When cubic Fe6HP2 [Fm-3m, cubic] is calculated with r²SCAN, the epitaxial strain on h-BN(0001) (best simple symmetry-preserving lattice match) is 3.1 %.